compound & case & functional & remark & E(adsorbed products) − E(separated reactants) [eV] \\
\hline
a-HfO$_{2}$ with an OH site density of 6.7 sites/nm² & reaction HfCl4 → HfCl3* + Cl* at a full inhibitor layer of pivalic acid (bound by tBuCOOH + OH* → C5H9O2* + H2O; 3.3 per nm²), less one molecule per cell,, lateral cell area: 1.19 nm² & ωB97M-V//r2SCAN+rVV10 & not checked against measurements; in the adsorbed product the ligand only bridges to the surface; one patch of a glass that a learned potential made & -2.29 \\